{"compound": "monoclinic MnPtAu₆", "space_group": "C2/m", "method": "r2SCAN", "calculated energy gap [eV]": 0.00}
{"compound": "rhombohedral Cs₃CeY₃Se₈", "space_group": "R3̄m", "method": "HSE06", "calculated energy gap [eV]": 1.97}
{"compound": "monoclinic Bi₂Te₂O₇", "space_group": "C2/m", "method": "GW (G₀W₀@r2SCAN)", "calculated energy gap [eV]": 4.14}
{"compound": "tetragonal UAsTe", "space_group": "P4/nmm", "measured": "UAsTe (UGeTe type, I4/mmm): band gap 0 eV (metallic, no gap)", "method": "HSE06", "calculated energy gap [eV]": 0.00}